Computed values

Formula, Symmetry, System, Theory, Remark, Result
NbN, P-6m2, "dissolved Ga, rich limits set by the pure elements or spontaneous vacancies, ignoring other compounds", RPBE on r2SCAN geometries, the same calculation in r2SCAN missed its lab check, "activation energy for Nb-vacancy-mediated diffusion at equilibrium under Nb-rich conditions, referenced to the most stable site 5.18 eV; Q (V_N mechanism, equilibrium, Nb-rich, from the most stable site) 5.60 eV; Q (V_Nb mechanism, equilibrium, N-rich, from the most stable site) 3.27 eV; activation energy for N-vacancy-mediated diffusion at equilibrium under N-rich conditions, referenced to the most stable site 11.33 eV"
Nb4N3, I4/mmm, "dissolved Na, rich limits set by the pure elements or spontaneous vacancies, ignoring other compounds", optB86b-vdW on r2SCAN geometries, the same calculation in r2SCAN missed its lab check, "activation energy for Nb-vacancy-mediated diffusion at equilibrium under Nb-rich conditions, referenced to the most stable site 5.50 eV; Q (V_Nb mechanism, equilibrium, N-rich, from the most stable site) 3.49 eV"